DFT results

formula, space group, system, functional, remark, result
BaNiO3, P63mc, "+3% uniaxial strain along [11-20], other dimensions held", r2SCAN meta-GGA, doubtful, lowest optical phonon at the zone centre (negative if imaginary) 17.08 cm⁻¹; mean electronic relative permittivity 5.453; long-wavelength refractive index (mean over directions) 2.335
ordered Ba0.5Sr0.5CaOS, "P3m1, no. 156", -, r2SCAN+D3(BJ), -, energy of formation -2.66 eV/atom